Cs2PdCuCl6 in #139
functional: DFT-PBEsol
calculated band gap: 0.00 eV

β-BaHfP2O8, +1.5% biaxial strain in the (0001) plane, other dimensions held
functional: DFT (r2SCAN)
calculated band gap: 4.95 eV